{"formula": "Pnma NdScO3(100) on R3m BaTiO3(11-20)", "xc": "r2SCAN+rVV10 with HSE06 band edges", "remark": "4f levels left out", "valence offset (film less substrate) [eV]": -0.02, "conduction offset (film less substrate) [eV]": 2.44}
{"formula": "Bi₄Si₃O₁₂(100) [I4̄3d]/NiSi₃P₄(100) [I4̄2m] heterojunction", "xc": "r2SCAN+rVV10 with HSE06 band edges", "valence offset (film less substrate) [eV]": -2.17}
{"formula": "LaInO₃(100) [Pnma]/BaSnO₃(110) [Pm3̄m] heterojunction", "experiment": "the interface of BaSnO3 with LaInO3 (perovskite): conduction band offset 1.6 eV (in size, approximate)", "xc": "r2SCAN+rVV10", "remark": "this method missed its lab check", "valence offset (film less substrate) [eV]": 0.24, "conduction offset (film less substrate) [eV]": 2.13}
{"formula": "Al₀.₈Y₀.₂O₁.₂₉N₀.₁₄ on an AlGaAs₂ substrate", "xc": "r2SCAN with hybrid band edges", "remark": "a learned potential made the glass; this method failed its lab check", "electron barrier [eV]": 1.292, "hole barrier [eV]": 3.066}
{"formula": "GeS(100) [Pnma]/HgCdO₂(100) [C2/m] heterojunction", "xc": "r2SCAN+rVV10 with HSE06 band edges", "valence offset (film less substrate) [eV]": 1.32, "conduction offset (film less substrate) [eV]": 1.16}
{"formula": "Ag₂O(110) [Pn3̄m] grown on Cu₃VSe₄(110) [P4̄3m]", "xc": "r2SCAN+rVV10", "work of separation [J/m²]": 1.02, "shortest distance across [Å]": 1.88, "interface dipole [eV]": -0.70}
{"formula": "β-Al₀.₇₅In₀.₅Ga₀.₇₅O₃/β-In₀.₂₅Al₀.₇₅GaO₃ heterojunction on a (2̄01) β-Ga₂O₃ substrate", "xc": "a dielectric-dependent hybrid+SOC", "remark": "this method failed a lab check: barrier for holes", "hole barrier from the first layer into the second [eV]": 0.232}
{"formula": "P63/mmc C(0001) on Pnna GeAsSe(001)", "xc": "r2SCAN+rVV10 with HSE06 band edges", "remark": "this method failed a lab check: a barrier's change between two metals on one substrate", "electron barrier [eV]": 0.72, "hole barrier [eV]": 1.56}
{"formula": "Pt₃Te₄(0001) [R3̄m] on top of TeO₂(110) [P4₁2₁2]", "xc": "r2SCAN+rVV10 with HSE06 band edges", "remark": "this method failed a lab check: a barrier's change between two metals on one substrate", "electron barrier [eV]": 2.77, "hole barrier [eV]": 1.35}
{"formula": "interface between crystalline Pd₃Zr and HfSiO₄, with 4.5 interfacial O atoms per nm²", "xc": "r²SCAN", "remark": "a learned potential made the glass; this method failed its lab check", "effective work function [eV]": 4.915}
{"formula": "SiGe(110) [F4̄3m] grown on BaO₂(001) [I4/mmm]", "xc": "r2SCAN+rVV10", "work of separation [J/m²]": 1.43, "shortest distance across [Å]": 1.57, "interface dipole [eV]": 0.70}
{"formula": "Ti₃Rh₅/AlGaN₂(101̄0) contact", "xc": "r2SCAN with HSE06 band edges", "remark": "this method failed its lab check", "electron barrier [eV]": 2.07, "hole barrier [eV]": 2.12}